Σ11 (113)[1-10] symmetric tilt grain boundary in bcc Nb / DFT-r2SCAN / smallest distance between two Nb atoms: 2.55 Å